Calculated properties

We ran ωB97M-V/SMD//B3LYP-D4 with no outer waters on the water-solvated [MoO2(C6H5O2)(OH)(H2O)] complex (distorted octahedral, singlet, ligand bound by 1 phenolic O and 1 phenolic OH, protonated at coordinated phenolic O; ligand, in any protonation state: catecholate) and found that its Mo charge in Knizia's intrinsic atomic orbital scheme is 1.87 e, its intrinsic atomic orbital charge on the catecholate ligand is -0.37 e, its average oxo ligand charge (IAO) is -0.61 e, its sum of IAO atomic charges over the OH ligand is -0.40 e, its OH2 ligand group charge from intrinsic atomic orbital analysis is 0.12 e and its max q_IAO(H) is 0.445 e. We ran ωB97M-V/SMD//B3LYP-D4 with no outer waters on aqueous [MoO3(C2H3O2)(C2H4O2)]⁻ (distorted octahedral, singlet, ligand bound by 3 carboxyl O, protonated at carboxyl O; ligand, in any protonation state: acetate) and found that its Mo charge in Knizia's intrinsic atomic orbital scheme is 1.81 e, its partial charge of the coordinated C2H4O2 group in the intrinsic atomic orbital basis is -0.01 e, its partial charge of the coordinated C2H3O2 group in the intrinsic atomic orbital basis is -0.58 e, its average oxo ligand charge (IAO) is -0.74 e and its max q_IAO(H) is 0.388 e. We ran ωB97M-V/SMD//B3LYP-D4 with no outer waters on [MoO(OH)4]− in water (distorted square pyramidal, doublet) and found that its Mo charge in Knizia's intrinsic atomic orbital scheme is 1.82 e, its mean IAO partial charge on the OH ligands is -0.53 e, its IAO partial charge on the oxo oxygen is -0.70 e, its max q_IAO(H) is 0.385 e and its Mo spin population is 0.99. We ran ωB97M-V/SMD//B3LYP-D4 with no outer waters on [MoOF3(OH)2]²⁻ dissolved in water (octahedral, S = 1/2) and found that its Mo charge in Knizia's intrinsic atomic orbital scheme is 1.88 e, its mean IAO charge of the coordinated fluorine atoms is -0.70 e, its IAO partial charge on the oxo oxygen is -0.69 e, its mean IAO partial charge on the OH ligands is -0.54 e, its max q_IAO(H) is 0.382 e and its Mo spin population is 0.96. When aqueous [MoOCl2(H2O)3] (distorted octahedral, singlet) is calculated with ωB97M-V/SMD//B3LYP-D4 with no outer waters, the Mo charge in Knizia's intrinsic atomic orbital scheme is 1.27 e, the mean IAO charge of the coordinated chlorine atoms is -0.62 e, the IAO partial charge on the oxo oxygen is -0.55 e, the mean net charge per inner-sphere water molecule in the intrinsic atomic orbital basis is 0.17 e and the max q_IAO(H) is 0.440 e. We ran ωB97M-V/SMD//B3LYP-D4 with no outer waters on [MoCl6]²⁻ dissolved in water (triplet state, octahedral geometry) (remark: a species may have a lower form) and found that its Mo charge in Knizia's intrinsic atomic orbital scheme is 1.20 e, its mean IAO charge of the coordinated chlorine atoms is -0.53 e and its Mo spin population is 1.85. We ran ωB97M-V/SMD//B3LYP-D4 with no outer waters on the water-solvated [MoO2(H2PO4)(OH)(H2O)2] complex (distorted octahedral, singlet, ligand bound by 1 phosphoryl O, protonated at phosphoryl O ×2; ligand, in any protonation state: phosphate) and found that its Mo charge in Knizia's intrinsic atomic orbital scheme is 1.89 e, its partial charge of the coordinated H2PO4 group in the intrinsic atomic orbital basis is -0.56 e, its average oxo ligand charge (IAO) is -0.58 e, its mean net charge per inner-sphere water molecule in the intrinsic atomic orbital basis is 0.10 e, its sum of IAO atomic charges over the OH ligand is -0.37 e and its max q_IAO(H) is 0.448 e. We ran ωB97M-V/SMD//B3LYP-D4 with no outer waters on [MoO3(OH)]− in water (tetrahedral, S = 0) and found that its Mo charge in Knizia's intrinsic atomic orbital scheme is 1.88 e, its average oxo ligand charge (IAO) is -0.81 e, its sum of IAO atomic charges over the OH ligand is -0.45 e and its max q_IAO(H) is 0.415 e. When [MoO2(C3H2O4)(OH)(H2O)]− in water (distorted octahedral, singlet, ligand bound by 2 carboxyl O; ligand, in any protonation state: malonate) is calculated with ωB97M-V/SMD//B3LYP-D4 with no outer waters, the Mo charge in Knizia's intrinsic atomic orbital scheme is 1.88 e, the intrinsic atomic orbital charge on the malonate ligand is -1.36 e, the average oxo ligand charge (IAO) is -0.61 e, the sum of IAO atomic charges over the OH ligand is -0.40 e, the OH2 ligand group charge from intrinsic atomic orbital analysis is 0.10 e and the max q_IAO(H) is 0.429 e. We ran ωB97M-V/SMD//B3LYP-D4 with no outer waters on [MoF(OH)(H2O)4]+ in aqueous media (quartet state, octahedral geometry) and found that its Mo charge in Knizia's intrinsic atomic orbital scheme is 1.51 e, its IAO atomic charge of the fluorine ligand is -0.67 e, its mean net charge per inner-sphere water molecule in the intrinsic atomic orbital basis is 0.18 e, its sum of IAO atomic charges over the OH ligand is -0.57 e, its max q_IAO(H) is 0.444 e and its Mo spin population is 2.80. When [MoO2Cl2(OH)]²⁻ dissolved in water (trigonal bipyramidal, doublet) is calculated with ωB97M-V/SMD//B3LYP-D4 with no outer waters, the Mo charge in Knizia's intrinsic atomic orbital scheme is 1.56 e, the mean IAO charge of the coordinated chlorine atoms is -0.65 e, the sum of IAO atomic charges over the OH ligand is -0.57 e, the average oxo ligand charge (IAO) is -0.84 e, the max q_IAO(H) is 0.375 e and the Mo spin population is 0.86. We ran ωB97M-V/SMD//B3LYP-D4 with no outer waters on [MoF3(OH)(H2O)2]− in water (quartet state, octahedral geometry) and found that its Mo charge in Knizia's intrinsic atomic orbital scheme is 1.50 e, its mean IAO charge of the coordinated fluorine atoms is -0.72 e, its mean net charge per inner-sphere water molecule in the intrinsic atomic orbital basis is 0.15 e, its sum of IAO atomic charges over the OH ligand is -0.64 e, its max q_IAO(H) is 0.435 e and its Mo spin population is 2.77. We ran ωB97M-V/SMD//B3LYP-D4 with no outer waters on [MoF(OH)5]²⁻ dissolved in water (triplet state, octahedral geometry) and found that its Mo charge in Knizia's intrinsic atomic orbital scheme is 1.72 e, its IAO atomic charge of the fluorine ligand is -0.71 e, its mean IAO partial charge on the OH ligands is -0.60 e, its max q_IAO(H) is 0.376 e and its Mo spin population is 1.84. When [MoO3(C2H4NO2)(H2O)]− in water (distorted octahedral, singlet, ligand bound by 1 amine N and 1 carboxyl O; ligand, in any protonation state: glycinate) is calculated with ωB97M-V/SMD//B3LYP-D4 with no outer waters, the Mo charge in Knizia's intrinsic atomic orbital scheme is 1.78 e, the intrinsic atomic orbital charge on the glycinate ligand is -0.54 e, the average oxo ligand charge (IAO) is -0.78 e, the OH2 ligand group charge from intrinsic atomic orbital analysis is 0.10 e and the max q_IAO(H) is 0.425 e. We ran ωB97M-V/SMD//B3LYP-D4 with no outer waters on aqueous [MoO2F3(OH)]³⁻ (distorted octahedral, doublet) and found that its Mo charge in Knizia's intrinsic atomic orbital scheme is 1.78 e, its mean IAO charge of the coordinated fluorine atoms is -0.76 e, its average oxo ligand charge (IAO) is -0.93 e, its sum of IAO atomic charges over the OH ligand is -0.63 e, its max q_IAO(H) is 0.364 e and its Mo spin population is 0.84. We ran ωB97M-V/SMD//B3LYP-D4 with no outer waters on the water-solvated [MoO2(O2)(H2O)2] complex (roughly trigonal prismatic, singlet, ligand bound by 2 O; ligand, in any protonation state: peroxide) and found that its Mo charge in Knizia's intrinsic atomic orbital scheme is 1.85 e, its partial charge of the coordinated O2 group in the intrinsic atomic orbital basis is -0.87 e, its average oxo ligand charge (IAO) is -0.70 e, its mean net charge per inner-sphere water molecule in the intrinsic atomic orbital basis is 0.21 e and its max q_IAO(H) is 0.446 e.